Computed values

r²SCAN run on Σ99 (771)[1-10] symmetric tilt grain boundary in fcc Cu, 0 K tensile test along the GB normal without lateral cell relaxation, 450 eV cutoff, 66-site bicrystal with a minimum width of 2.5 Å and a boundary every 12 Å (remark: a lower structure of the boundary exists; a rearranged structure's, as it gave way in part first, so it may depend much on the loading steps) finished: average transverse stress at the stress maximum along the load axis, positive in tension = 16.6 GPa, boundary shear stress at the highest normal stress = 0.0 GPa